{"formula": "hexagonal close-packed elemental silver", "xc": "DFT-PBEsol", "softest optical mode frequency at q = 0 (negative if unstable) [cm⁻¹]": 68.96}